First-principles data

[r2SCAN+rVV10] amorphous Si72Ca17Y11 oxynitride with 33% N (remark: a learned potential made the glass): electronic dielectric constant = 3.01, static dielectric constant = 8.18
[r²SCAN] a-Ni₇₂Pt₂₈ (at.%) (remark: a learned potential made the glass; this method failed its lab check): vibrational thermal conductivity at 300 K = 0.58 W/(m K)